Simulation summary

[r²SCAN] Ag4InF7 (#2): ω_LO,max = 581 1/cm
[r2SCAN+rVV10] MgZnSe2 (#122), at 300 K: cubic anharmonic force as a percentage of the harmonic force at classical thermal displacements = 22, 100 × τ_4ph⁻¹/τ_total⁻¹ for heat-carrying modes = 14, tunnelling contribution as a percentage of thermal conductivity = 1
[r²SCAN] YHSe (#187): E_hull = 0.0 meV atom⁻¹, cohesive energy E_c = 4.66 eV per atom, mass density = 5.61 g/cm^3
[r2SCAN+rVV10] Sr3Si2As4 (#15), at 300 K: lattice thermal conductivity along the a axis = 3.7 W m-1 K-1, lattice thermal conductivity along the b axis = 3.1 W m-1 K-1, lattice thermal conductivity κ_l in the c direction = 3.6 W m-1 K-1